H interstitial in amorphous In-Ga-O (In:Ga = 3:1), N = 180 atoms, sample 2, EF − E_CBM = 0, with respect to ½H2
functional: HSE
remark: a learned potential made the glass; not checked against measurements
min. E_f over sites (charge state +1): -1.40 eV
formation energy at the energetically preferred site for net charge -1, taking only the hydride form for the -1 state: 0.92 eV
energy of formation at the most favourable site as a hydroxyl group with two neighbouring trapped electrons (charge -1): 0.31 eV

interstitial H in amorphous In-Ga-Zn oxide (In:Ga:Zn = 1:3:2), 168-atom sample no. 1, Fermi level at the conduction band minimum, against ½H2
functional: r²SCAN
remark: a learned potential made the glass; not checked against measurements
min. E_f over sites (charge state +1): -0.97 eV
formation energy at the energetically preferred site for net charge -1, taking only the hydride form for the -1 state: 0.63 eV

H interstitial in amorphous In-Zn-O (In:Zn = 5:1), N = 174 atoms, sample 1, EF − E_CBM = 0, with respect to ½H2
functional: r²SCAN
remark: a learned potential made the glass; not checked against measurements; the trap may ionise in a larger cell; includes a lasting rearrangement of the glass
energy of formation at the most favourable site as a hydroxyl group with two neighbouring trapped electrons (charge -1): 0.27 eV

interstitial H in amorphous Ga-Zn oxide (Ga:Zn = 1:5), 150-atom sample no. 6, Fermi level at the conduction band minimum, against ½H2
functional: r²SCAN
remark: a learned potential made the glass; not checked against measurements; corrected for the glass's own relaxation
min. E_f over sites (charge state +1): -1.14 eV

H interstitial in amorphous In2O3, N = 180 atoms, sample 1, EF − E_CBM = 0, with respect to ½H2
functional: HSE
remark: a learned potential made the glass; not checked against measurements; includes a lasting rearrangement of the glass
energy of formation at the most favourable site as a hydroxyl group with two neighbouring trapped electrons (charge -1): 0.50 eV

interstitial H in amorphous In-Ga-Zn oxide (In:Ga:Zn = 2:3:1), 174-atom sample no. 5, Fermi level at the conduction band minimum, against ½H2
functional: HSE
remark: a learned potential made the glass; not checked against measurements
min. E_f over sites (charge state +1): -1.09 eV
formation energy at the energetically preferred site for net charge -1, taking only the hydride form for the -1 state: 0.65 eV

interstitial hydrogen in amorphous indium gallium zinc oxide (In:Ga:Zn = 1:1:2), N = 162 atoms, sample 8, EF − E_CBM = 0, with respect to ½H2
functional: r²SCAN
remark: a learned potential made the glass; not checked against measurements
min. E_f over sites (charge state +1): -1.05 eV
formation energy at the energetically preferred site for net charge -1, taking only the hydride form for the -1 state: 0.84 eV

H interstitial in amorphous InGaZnO4 (cooling rate 3 K/ps), sample-averaged, Fermi level at the conduction band minimum (n-type limit), ½H2 reference
functional: r²SCAN
remark: a learned potential made the glass; not checked against measurements
min. E_f over sites (charge state +1): -1.12 eV
formation energy at the energetically preferred site for net charge -1, taking only the hydride form for the -1 state: 0.96 eV

H interstitial in amorphous Ga-Zn-O (Ga:Zn = 2:1), N = 168 atoms, sample 8, EF − E_CBM = 0, with respect to ½H2
functional: HSE
remark: a learned potential made the glass; not checked against measurements; includes a lasting rearrangement of the glass
energy of formation at the most favourable site as a hydroxyl group with two neighbouring trapped electrons (charge -1): -0.15 eV

interstitial hydrogen in amorphous indium gallium zinc oxide (In:Ga:Zn = 5:1:6), N = 162 atoms, sample 3, EF − E_CBM = 0, with respect to ½H2
functional: r²SCAN
remark: a learned potential made the glass; not checked against measurements; includes a lasting rearrangement of the glass
energy of formation at the most favourable site as a hydroxyl group with two neighbouring trapped electrons (charge -1): 0.07 eV

V_O defect in amorphous In-Ga-Zn oxide, In/Ga/Zn = 2/1/2, N = 161 atoms, sample 4, EF − E_CBM = 0, with respect to ½O2
functional: HSE
remark: a learned potential made the glass; not checked against measurements
min. E_f over sites (charge state 0): 2.18 eV

V_O defect in amorphous In-Ga-Zn oxide, In/Ga/Zn = 10/1/1, N = 177 atoms, sample 3, EF − E_CBM = 0, with respect to ½O2
functional: r²SCAN
remark: a learned potential made the glass; not checked against measurements; corrected for the glass's own relaxation
min. E_f over sites (charge state +2): 0.66 eV

vacant O site in amorphous In–Ga oxide (In:Ga = 1:1), N = 180 atoms, sample 4, EF − E_CBM = 0, with respect to ½O2
functional: DD-PBE0
remark: a learned potential made the glass; not checked against measurements
min. E_f over sites (charge state 0): 2.08 eV

vacant O site in amorphous Ga–Zn oxide (Ga:Zn = 5:1), sample-averaged, Fermi level at the conduction band minimum (n-type limit), ½O2 reference
functional: HISS
remark: a learned potential made the glass; not checked against measurements
min. E_f over sites (charge state +2): 4.41 eV
min. E_f over sites (charge state 0): 3.07 eV

interstitial hydrogen in amorphous indium gallium zinc oxide (In:Ga:Zn = 4:2:3), N = 168 atoms, sample 4, EF − E_CBM = 0, with respect to ½H2
functional: HISS
remark: a learned potential made the glass; not checked against measurements; includes a lasting rearrangement of the glass
energy of formation at the most favourable site as a hydroxyl group with two neighbouring trapped electrons (charge -1): -0.09 eV

vacant O site in amorphous Ga–Zn oxide (Ga:Zn = 1:1), N = 162 atoms, sample 2, EF − E_CBM = 0, with respect to ½O2
functional: HSE
remark: a learned potential made the glass; not checked against measurements
min. E_f over sites (charge state +2): 2.68 eV
min. E_f over sites (charge state 0): 3.00 eV

V_O defect in amorphous In-Ga-Zn oxide, In/Ga/Zn = 2/1/1, N = 171 atoms, sample 3, EF − E_CBM = 0, with respect to ½O2
functional: HSE06 (relaxed in HSE06)
remark: a learned potential made the glass; not checked against measurements
min. E_f over sites (charge state +2): 1.87 eV
min. E_f over sites (charge state 0): 2.42 eV

interstitial hydrogen in amorphous indium gallium zinc oxide (In:Ga:Zn = 3:2:1), N = 174 atoms, sample 2, EF − E_CBM = 0, with respect to ½H2
functional: HSE
remark: a learned potential made the glass; not checked against measurements; includes a lasting rearrangement of the glass
energy of formation at the most favourable site as a hydroxyl group with two neighbouring trapped electrons (charge -1): -0.43 eV

vacant O site in amorphous Ga–Zn oxide (Ga:Zn = 1:2), N = 156 atoms, sample 4, EF − E_CBM = 0, with respect to ½O2
functional: DD-PBE0
remark: a learned potential made the glass; not checked against measurements
min. E_f over sites (charge state +2): 3.99 eV
min. E_f over sites (charge state 0): 2.95 eV

V_O defect in amorphous In-Ga-Zn oxide, In/Ga/Zn = 5/1/3, N = 168 atoms, sample 4, EF − E_CBM = 0, with respect to ½O2
functional: DD-PBE0
remark: a learned potential made the glass; not checked against measurements; corrected for the glass's own relaxation
min. E_f over sites (charge state +2): 2.28 eV

interstitial H in amorphous In-Ga-Zn oxide (In:Ga:Zn = 2:1:3), 162-atom sample no. 4, Fermi level at the conduction band minimum, against ½H2
functional: DD-PBE0
remark: a learned potential made the glass; not checked against measurements
min. E_f over sites (charge state +1): -1.03 eV
formation energy at the energetically preferred site for net charge -1, taking only the hydride form for the -1 state: 0.47 eV
energy of formation at the most favourable site as a hydroxyl group with two neighbouring trapped electrons (charge -1): -0.20 eV

interstitial hydrogen in amorphous indium gallium zinc oxide (In:Ga:Zn = 3:1:2), N = 168 atoms, sample 2, EF − E_CBM = 0, with respect to ½H2
functional: DD-PBE0
remark: a learned potential made the glass; not checked against measurements
min. E_f over sites (charge state +1): -1.15 eV
formation energy at the energetically preferred site for net charge -1, taking only the hydride form for the -1 state: 0.24 eV

H interstitial in amorphous In-Ga-O (In:Ga = 2:1), N = 180 atoms, sample 4, EF − E_CBM = 0, with respect to ½H2
functional: HSE06 (relaxed in HSE06)
remark: a learned potential made the glass; not checked against measurements
min. E_f over sites (charge state +1): -1.11 eV
formation energy at the energetically preferred site for net charge -1, taking only the hydride form for the -1 state: 0.55 eV

interstitial H in amorphous In-Ga-Zn oxide (In:Ga:Zn = 1:4:1), 174-atom sample no. 7, Fermi level at the conduction band minimum, against ½H2
functional: r²SCAN
remark: a learned potential made the glass; not checked against measurements
min. E_f over sites (charge state +1): -0.81 eV
formation energy at the energetically preferred site for net charge -1, taking only the hydride form for the -1 state: 0.36 eV